| crystal | system | theory | remark | molecular adsorption energy, E(surface + molecule) − E(surface) − E(molecule) [eV] |
|---|---|---|---|---|
| model SiOCH: methylated a-SiO2, 2.8 Si-CH3 nm⁻², 1.4 OH nm⁻² | FC6H4NH2 adsorbed, 1.45 nm² periodic slab model | HSE06-D3(BJ)//r2SCAN+rVV10 | not checked against measurements; one patch of a glass that a learned potential made; the slab may have a lower form | -1.05 |